r2SCAN on r2SCAN+rVV10 geometries gives a surface O atom (bonded to 3 Hf, and to Si of the adsorbate; 1.3 Å below the adsorbate-free surface's top heavy atom) beside reacted SiCl2 (split into ClSi (on Hf and O) and Cl (on Hf)) on hydroxylated m-HfO2(-111) with terminal and bridging OH coverages of 2.3 and 2.3 nm⁻² (at a coverage of 0.76/nm²) (remark: other products may be lower) a ground-state Bader charge of O of -1.52 e and a Bader atomic charge q(O) in the core-hole final state, hole charge counted of -0.92 e. r2SCAN on r2SCAN+rVV10 geometries predicts that an O atom (bonded to C; one of 2 alike) of intact adsorbed CoCp(CO)2 on bare Rh(111) (coverage 1.01 per nm²) (remark: at best metastable, as a reacted form is lower) has a ground-state Bader charge of O of -1.16 e, a Bader atomic charge q(O) in the core-hole final state, hole charge counted of -0.75 e and an increase in the adsorbate's Bader electron population with the core hole (an overestimate of the charge transfer) of 0.87. DFT (r2SCAN) predicts that a Zn dopant on a Mg site in magnesia (MgO) (charge state 0) has a 6-atom average of the O net atomic charge (Bader) at 2.1 Å from the defect center of -1.61 e and a 9-atom average of the Mg net atomic charge (Bader) at 3.0 Å from the defect center of 1.67 e. DFT (r2SCAN) predicts that a Cl dopant on an O site in α-aluminium oxide (charge +1, atom: O with 4 Al at 1.77 to 2.05 Å, 3.9 Å from the defect) has a ground-state Bader charge of O of -1.67 e and a Bader charge difference Δq of O (defective minus pristine crystal) of 0.00 e.